- polar orthorhombic (Pca21) ZrO2 with Mg on 3.12% of the cation sites and compensating vacancies on 1.56% of the O sites, (111) film at +1% biaxial strain, one quasi-random Zr31MgO63 cell, uniform polarization reversal through the tetragonal structure: DFT (LDA) (remark: not checked against measurements) polarization switching barrier 22.6 meV per formula unit, E_reversed − E_initial (dopants fixed in place) 6.2 meV per formula unit, spontaneous polarisation along c, taken as half the switched charge 49.3 μC cm⁻²
- Pca2₁ ZrO2 with 6.25% Sm on cation sites, compensated by vacancies on 1.56% of O sites, stress-free, one quasi-random Zr30Sm2O63 cell, uniform polarization reversal with oxygen crossing the cation planes, through Pbcm: DFT-r2SCAN (remark: not checked against measurements) polarization switching barrier 138.4 meV per formula unit, E_reversed − E_initial (dopants fixed in place) 3.8 meV per formula unit, spontaneous polarisation along c, taken as half the switched charge 67.6 μC cm⁻²
- Pca21-phase Hf0.5Zr0.5O2 doped with 6.25% Y and 6.25% Ga (cation-site basis) and containing 3.12% compensating O vacancies (O-site basis), stress-free, one quasi-random Hf14Zr14Y2Ga2O62 cell, uniform polarization reversal with the polar and spacer layers swapping roles: r2SCAN+rVV10 (remark: not checked against measurements) polarization switching barrier 49.4 meV per formula unit, E_reversed − E_initial (dopants fixed in place) 44.0 meV per formula unit, spontaneous polarisation along c, taken as half the switched charge 38.8 μC cm⁻²
- Pca2₁ ZrO2 with 6.25% La on cation sites and compensating vacancies on 1.56% of O sites, dopants filling adjacent cation planes perpendicular to the b axis in turn, stress-free, Zr30La2O63 cell, lowest unconstrained path found for polarization reversal in 32 formula units: HSE06 on r2SCAN+rVV10 geometries (remark: not checked against measurements) polarization switching barrier 28.3 meV per formula unit
- wurtzite GaN with 50% Sc on the cation sublattice, (0001) film at +1% biaxial strain, one quasi-random Ga24Sc24N48 cell, uniform polarization reversal through the layered hexagonal structure: DFT-PBEsol (remark: not checked against measurements) polarization switching barrier 113.1 meV per formula unit, E_reversed − E_initial (dopants fixed in place) 1.8 meV per formula unit
- polar orthorhombic (Pca21) HfO2 with In on 3.12% of the cation sites and Nb on 3.12% of the cation sites, stress-free, one quasi-random Hf30InNbO64 cell, uniform polarization reversal with oxygen crossing the cation planes, through Pbcm: DFT-PBEsol (remark: not checked against measurements) polarization switching barrier 163.6 meV per formula unit, E_reversed − E_initial (dopants fixed in place) 0.1 meV per formula unit, spontaneous polarisation along c, taken as half the switched charge 67.9 μC cm⁻²
- wurtzite GaN with 16.7% Gd on the cation sublattice, (0001) film at +1% biaxial strain, one quasi-random Ga40Gd8N48 cell, uniform polarization reversal through the layered hexagonal structure: DFT-PBEsol (remark: not checked against measurements) polarization switching barrier 390.7 meV per formula unit, E_reversed − E_initial (dopants fixed in place) 2.8 meV per formula unit
- wurtzite GaN with 41.7% Sc on the cation sublattice, stress-free, one quasi-random Ga28Sc20N48 cell, lowest unconstrained path found for polarization reversal in 48 formula units: DFT (LDA) (remark: not checked against measurements) polarization switching barrier 71.6 meV per formula unit
- wurtzite AlN with 8.33% La on the cation sublattice, (0001) film at +2% biaxial strain, one quasi-random Al44La4N48 cell, uniform polarization reversal through the layered hexagonal structure: DFT-PBEsol (remark: not checked against measurements) polarization switching barrier 283.5 meV per formula unit, E_reversed − E_initial (dopants fixed in place) 0.9 meV per formula unit, spontaneous polarisation along c, taken as half the switched charge 116.2 μC cm⁻²
- polar orthorhombic (Pca21) ZrO2 with Ge on 6.25% of the cation sites, (001) film at +2% biaxial strain, one quasi-random Zr30Ge2O64 cell, uniform polarization reversal through the tetragonal structure: DFT (LDA) (remark: not checked against measurements) polarization switching barrier 15.4 meV per formula unit, E_reversed − E_initial (dopants fixed in place) 8.9 meV per formula unit, spontaneous polarisation along c, taken as half the switched charge 40.6 μC cm⁻²
- polar orthorhombic (Pca21) HfO2 with La on 6.25% of the cation sites and Mo on 3.12% of the cation sites, stress-free, one quasi-random Hf29La2MoO64 cell, lowest unconstrained path found for polarization reversal in 32 formula units: HSE06 on r2SCAN+rVV10 geometries (remark: not checked against measurements) polarization switching barrier 25.1 meV per formula unit
- polar orthorhombic (Pca21) HfO2 with Lu on 12.5% of the cation sites and Ta on 12.5% of the cation sites, stress-free, one quasi-random Hf24Lu4Ta4O64 cell, lowest unconstrained path found for polarization reversal in 32 formula units: r2SCAN+rVV10 (remark: not checked against measurements) polarization switching barrier 51.2 meV per formula unit